1. LaNiGe3 in I4mm: DFT (r2SCAN) V/N 18.8 Å³ per atom
2. PbSb in Pm-3m: DFT (r2SCAN) net magnetic moment μ 0.00 μ_B/atom
3. monoclinic disilver carbonate: r2SCAN+D4 average electron effective mass 0.73 m_e
4. PdBi2 in I4/mmm: isotropic Eliashberg theory in PBEsol isotropic Migdal–Eliashberg critical temperature 2.9 K [measured: superconducting temperature 5.1 K (β, single crystal, electrical resistivity)]